Simulation summary

PET-OMat-S (machine-learned potential) predicts that AuFeV2 in P4/mmm has a volume of 14.0 Å³ per atom.
PBEsol gives AgF2HLi2 in P-3m1 (-3% biaxial strain in the (0001) plane) a volume of 9.5 Å³ per atom.